We ran SevenNet-0 (machine-learned potential) on MgSnO2 (Pmmn, orthorhombic) and found that its formation energy from the elements is -1.71 eV/atom.
When rhombohedral perovskite lanthanum gallate is calculated with r²SCAN, the formation energy from the elements is -3.02 eV/atom.
When Ba2UCuS6 (Fm-3m, cubic) is calculated with SevenNet-l3i5 (machine-learned potential), the formation energy from the elements is -1.36 eV/atom.
When Bi3AsS2Te4 (R3m, rhombohedral) is calculated with r²SCAN (remark: doubtful: it includes the strain energy of another functional's geometry), the formation energy from the elements is -0.18 eV/atom.